Q: What does DFT-r2SCAN give for Y2MgPt4Zn3 (P-4m2)?
A: The N(EF) with SOC is 0.43 per eV per atom and the spin-orbit-corrected cohesive energy E_coh is 4.34 eV atom⁻¹.

Task: estimate the DFT-r2SCAN result for Co3PdPt12 (P4/mmm).
Answer: N(EF) with SOC 0.89 per eV per atom

Task: estimate the DFT-r2SCAN result for BaPd2SnSb (P2_1/m, monoclinic).
Answer: N(EF) with SOC 0.51 per eV per atom

Q: What does DFT-r2SCAN give for Rb4AmO4 (C2/m)?
A: The N(EF) with SOC is 0.05 per eV per atom.

Q: What does DFT-r2SCAN give for HfTi2IrAu2Al3 (Amm2, orthorhombic)?
A: The N(EF) with SOC is 0.53 per eV per atom.

Q: What does DFT-r2SCAN give for Sc6PTe3S2 (C2/m, monoclinic)?
A: The N(EF) with SOC is 0.41 per eV per atom.

Q: What does DFT-r2SCAN give for V6PtAu (Pm-3, cubic)?
A: The N(EF) with SOC is 0.86 per eV per atom.

Q: What does r²SCAN+rVV10 give for SnAs2Te4 (Cmcm, orthorhombic)?
A: The N(EF) with SOC is 0.03 per eV per atom.